First-principles data

With HSE06 ΔSCF on r²SCAN+rVV10 geometries, we obtain for an O atom (in C6H19AlHfN3O2; bonded to Al and Hf) of the adsorbed product of the step Al-O-H* + Hf(NMe2)4 → Al-O-Hf(NMe2)3* + HNMe2 (earlier: AlMe3 monomer binds at O-H and loses Me as CH4, then H2O replaces the grafted group's Me with OH, releasing CH4 (twice)) on (101)-oriented α-cristobalite SiO$_2$ with a single-silanol surface concentration of 4.9 × 10¹⁴ cm⁻² (coverage 0.61 per nm²) (remark: its lab check passed, but had no case like this; the product may have lower forms) a core-level O 1s binding energy (from the vacuum level of the adsorbate-free surface, calibrated to one measured line) of 535.97 eV and a core-level O 1s binding-energy shift (relative to the substrate's own line) of -1.98 eV.